1. Hf2ZrO6 [P-3m1]: vdW-DF2 (remark: doubtful: it includes the strain energy of another functional's geometry) formation energy -3.71 eV per atom
2. Zr3Se2S4 [P-1]: PBE+D3(BJ) formation energy -1.55 eV per atom
3. BaCa2P2 [Cmc21]: MACE-MPA-0 (machine-learned potential) formation energy -1.09 eV per atom
4. HgZn3S3Se [P3m1]: PET-OMat-S (machine-learned potential) formation energy -0.59 eV per atom
5. La2ScLuO6 [P3m1]: SevenNet-l3i5 (machine-learned potential) formation energy -3.40 eV per atom
6. Zr4S3Se3Te2 [Pm]: SCAN (remark: doubtful: it includes the strain energy of another functional's geometry) formation energy -1.32 eV per atom
7. Ba3ZrSn2O9 [Cmmm]: MACE-MPA-0+D3(BJ) (machine-learned potential) formation energy -2.80 eV per atom
8. Zr5TiN6 [C2/m]: MACE-MPA-0 (machine-learned potential) formation energy -1.72 eV per atom
9. CdCu3S4 [P4mm]: r2SCAN (remark: doubtful: it includes the strain energy of another functional's geometry) formation energy -0.13 eV per atom
10. YLuAl2O6 [Pmma]: SevenNet-0 (machine-learned potential) formation energy -3.33 eV per atom
11. HfTi2VO8 [P2]: r2SCAN (remark: doubtful: it includes the strain energy of another functional's geometry) formation energy -3.23 eV per atom
12. Li4Au2GaPb [R3m]: MACE-MPA-0 (machine-learned potential) formation energy -0.46 eV per atom
13. W6Ag [Fmmm]: PET-OMAD-S (machine-learned potential) formation energy 0.17 eV per atom
14. GaAlSb2 [P-4m2]: LDA formation energy -0.15 eV per atom
15. HfWO5 [Pm]: rSCAN (remark: doubtful: it includes the strain energy of another functional's geometry) formation energy -2.83 eV per atom
16. In2Ga2P3As [R3m]: LAK (remark: doubtful: it includes the strain energy of another functional's geometry) formation energy -0.44 eV per atom